Computed values

Crystal	Space group	Case	Theory	Remark	Electron effective mass [m_0]
AuRbF6	R-3m, rhombohedral	-	optB88-vdW	doubtful	2.91
KH2PO3S	Cm, monoclinic	+2% (001) biaxial strain	vdW-DF	-	0.47
C10H8N2S2	P21/c, monoclinic	at 1.5 GPa	r²SCAN+rVV10	-	1.25
strontium peroxide (SrO2)	I4/mmm, tetragonal	at 12 GPa	hybrid DFT (HSE06)	-	0.55
C23H12F3NO6Se4	P-1	-	MS-B86bl	doubtful	6.35
Al3InP2SbAs	Cm, monoclinic	+2% (100) biaxial strain	optPBE-vdW	-	0.13
PbMgLa2O5	Immm	on the lattice of BaMgLa2O5	rSCAN	-	0.47
Sn3Pb3S4Se2	P3m1, trigonal	-	MS0	doubtful: the gap is so narrow that the bands may be inverted	0.31
Ga7AlTe2Se6	P3m1	-1% uniaxial strain along [1-100]	rev-vdW-DF2	doubtful	0.40
C14H8Fe2N6O4S4	P-1	at 8 GPa	rVV10	doubtful	4.43
monoclinic benzene (C6H6)	P21/c, monoclinic	at 0.5 GPa	HSE06+D3	-	1.31
ZrLa2MgO6	R-3, rhombohedral	+1.5% biaxial strain in (0001), no Poisson relaxation	DFT (r2SCAN)	-	2.18
Mg6SnO8	Fm-3m	-0.75% biaxial strain in the (001) plane	hybrid DFT (HSE06)	-	0.35
InAlB2P4	I-42m	-	LAK	-	0.52
BaKAs	P-62m, hexagonal	-	DFT (PBEsol)	-	0.16
Al3GaIn3P7	R3m, rhombohedral	-2% (0001) biaxial strain	DFT (PBEsol)	-	0.35
half-Heusler NiTiGe	F-43m, cubic	+2.4% [111] uniaxial strain, lateral dimensions fixed	hybrid DFT (HSE06)	-	0.65
C6H14P4O4Te2	P-1, triclinic	+2.4% (001) biaxial strain	HSE06+D3(BJ)	-	0.86
CH7N7O4	Pc, monoclinic	at 4 GPa	r²SCAN+D3(BJ)	-	3.07
NbLuSr2O6	C2/m, monoclinic	with the lattice vectors of Sr2LaNbO6	DFT (r2SCAN)	-	0.86
CB4Cl6O	R3m, rhombohedral	shear strain of +4.5% between the [0001] and [11-20] directions	rVV10	doubtful: the result may have an error that comes from the set-up or the analysis	2.63
Zr3Cd2O8	C2/m, monoclinic	+0.5% (010) biaxial strain	DFT (r2SCAN)	-	0.49
C4H12F4O2Te2Sn2	P-1, triclinic	-	rVV10	-	0.96
MgCaRb2Sb2	P-4m2, tetragonal	with the lattice vectors of Rb2CaMgBi2	vdW-DF3-opt2	-	0.14
SnAu2BaSeS3	P1, triclinic	-	HISS	-	0.35
ZrHfZn2N4	P2/m, monoclinic	-	hybrid DFT (HSE06)	doubtful	0.53
C10H20MgO12	P-1	at 0.5 GPa	HLE17	-	2.64
methane (CH4)	I-43m, cubic	at 0.5 GPa	non-SCC DFTB+LJ (tight binding)	doubtful	3.48
Rh2MnS4	Fd-3m, cubic	-	DFT (r2SCAN)	-	0.41
Ti3Pt3GeSi2	Imm2	-	DFT (PBEsol)	doubtful	0.52
Y2ZnGeN4	I-42m, tetragonal	-	DFT (LDA)	-	0.25
Mg4S2SeTe	I-42m, tetragonal	-	DFT (PBEsol)	-	0.24